## BaSrCd4As4 (C2/m)
GGA-PBEsol results
average nearest-neighbor distance around Ba (CN = 6): 3.231 Å
average nearest-neighbor distance around Sr (CN = 6): 3.198 Å